Cl substituting for Si at the coincidence interface of tetragonal MoSi2(110) with Ru(0001), one solute atom per 1.24 nm², matched at 7:19 surface cells, rotated by 4.2°, Ru strained by 1.6% and 1.3% | r2SCAN (remark: not checked against measurements; an idealized interface, with no sites tried inside the Ru; the conductor would break within itself first) | ΔE_FS of a substitutional solute, bulk MoSi2 site to MoSi2 fracture surface (negative if bound) -5.04 eV